Simulation summary

- gaseous Co(CO)2(NO)(thf), name: dicarbonyl(nitrosyl)(tetrahydrofuran)cobalt: ωB97X-D3(BJ) Hirshfeld charge on the Co atom 0.03 e, Hirshfeld charge on each carbonyl ligand -0.02 e, Hirshfeld charge on the nitrosyl ligand -0.21 e, Hirshfeld charge on the tetrahydrofuran ligand 0.21 e
- the reaction HCN* → CN* + H* on Si-terminated Mo3Si(110) precovered with 17.7 Si per nm², 1.35 nm² cell: rev-vdW-DF2 (remark: this method missed its lab check on clean surfaces' barriers; the surface itself rearranges; the search may have missed a lower arrangement of the layer; the saddle is mainly another motion than the bond's breaking) activation barrier from the adsorbed reactant 1.51 eV, energy of the transition state relative to the gas-phase reactant 0.05 eV
- Pd (Fm-3m), in tension along [100], other stresses relaxed: r2SCAN (remark: not checked against measurements; a lower, probably false magnetic state was set aside; approximate; only a few wavevectors were tested) true stress at the first instability (an elastic one) 5.19 GPa, engineering tensile strain at the first instability 7.0 %
- bare amorphous InGaZnO4, reaction SiH2Cl2 → SiH2Cl* + Cl* (dissociative adsorption), 1.16 nm² cell: r2SCAN+rVV10 (remark: not checked against measurements; one patch of a glass that a learned potential made) adsorption energy before reaction (negative if bound) -1.19 eV